Crystal & Case & Functional & Remark & Work function [eV] \\
\hline
TaMoSi & slab model of the (010) surface, t$_{film}$ ≈ 12 Å, surface ∥ parent {100}_tet, Ti replacing the outermost Ta & DFT (r2SCAN) & doubtful & 3.9 \\